We ran r2SCAN on Mg2Li2Si5O13 (#2) and found that its r2SCAN phonon thermal conductivity in the a direction at 300 K from Boltzmann transport theory is 2.87 W/(m K), its phonon thermal conductivity along b at 300 K from r²SCAN Boltzmann transport calculations is 2.72 W/(m K), its c-axis lattice thermal conductivity at 300 K from the Boltzmann transport equation with r2SCAN is 3.06 W/(m K), its thermal-conductivity-weighted median phonon mean free path at 300 K from r2SCAN BTE calculations is 18.2 nm, its isotope-pure κ_ph at T = 300 K, averaged over directions (BTE, r2SCAN) is 3.02 W/(m K) and its four-phonon (4ph) share of scattering among the phonons responsible for heat transport at 300 K from the Peierls–Boltzmann equation in r2SCAN is 16.0 %.

We ran rev-vdW-DF2 on InGeTe3 (#148) and found that its mass density is 5.94 g/cm³ and its energy relative to competing phases is 11 meV/atom.

When GaCuTeS (#9) (temperature: 600, bands: hse06, carriers: electrons, doping: 19) is calculated with phonons at Γ and the response to a field (r²SCAN+rVV10), the static permittivity entered in the AMSET transport calculation is 12.1 and the effective energy of the polar optical phonons is 32 meV.

When LiGaO2 (Pna21) (gap: G0W0, wavelength: 589, thickness: 500) is calculated with r²SCAN with independent particles and G0W0's gap, at long wavelengths, the long-wavelength refractive index (IPA) is 1.67 and the IPA birefringence Δn(0) in the static limit is 0.010. Measurements on it find a refractive index of 1.707 (single crystal, at 1600 nm, least principal value).

When OsInBa2O6 (#225) is calculated with r2SCAN, the formation enthalpy is -2.23 eV atom⁻¹.

When the (0 0 1) surface plane of ReCr8 (#139) is calculated with r2SCAN, the specific surface energy is 2.58 J m-2.

We ran optB86b-vdW on 4H-PbI2 (P63mc) and found that its formation enthalpy is -0.63 eV atom⁻¹. In the lab, PbI2 (trigonal, P-3m1) shows a formation enthalpy of -175.5 kJ/mol, or -0.6063 eV/atom (298 K).

We ran r²SCAN+rVV10 on InTi2N (#194) and found that its rigidity modulus is 101 GPa and its Young's modulus E is 250 GPa.